Formula & Symmetry & System & Functional & Remark & Result & measured \\
\hline
Ba2LaRuO6 & P-1 & Na substituting for Ba, 1 in 6 & LC-ωPBE & not the ground state; doubtful & calculated widest gap near the Fermi level 5.300 eV & - \\
beta-As$_2$Te$_3$ & - & cobalt dopant on a tellurium site (3-fold site), 1-in-21 replacement & MS-PBEl & - & calculated widest gap near the Fermi level 0.263 eV; calculated gap between filled and empty levels 0.000 eV & undoped As2Te3 (C2/m): band gap = 1.0 eV (298 K) \\
In5AlP3As3 & P1 & Si substituting for P (site 3 of 3), 1 in 6 & TASK & - & calculated widest gap near the Fermi level 1.250 eV; calculated gap between filled and empty levels 0.000 eV & - \\
Cd$_4$Hg$_2$Se$_3$Te$_3$ & Pm & neutral mercury vacancy defect (site 2 of 2), 24 atoms/cell & HSE06 hybrid DFT & - & calculated widest gap near the Fermi level 0.853 eV; calculated gap between filled and empty levels 0.000 eV & - \\
SnSb$_2$Te$_4$ & R-3m & gallium dopant on a tin site, 14.3% Ga substitution & r2SCAN+rVV10 & - & calculated widest gap near the Fermi level 0.338 eV; calculated gap between filled and empty levels 0.000 eV & - \\
wurtzite AlN & P6$_3$mc & bismuth dopant on an aluminum site, 1-in-36 replacement & r2SCAN meta-GGA & - & calculated widest gap near the Fermi level 2.643 eV; calculated gap between filled and empty levels 2.643 eV & undoped AlN (wurtzite, P63mc): band gap = 6.0 eV (300 K) \\
SrCaPb & Pnma & - & HSE06 hybrid DFT & - & calculated widest gap near the Fermi level 0.653 eV; calculated gap between filled and empty levels 0.653 eV & - \\
K$_2$NaTlI$_4$ & P2/m & sulfur dopant on an iodine site (next to 3 K, 2 Na and 1 Tl), 1-in-16 replacement & PBE0 & - & calculated widest gap near the Fermi level 2.653 eV; calculated gap between filled and empty levels 1.815 eV; net spin moment of the cell 1 μB; largest spin moment on one atom 0.372 μB & - \\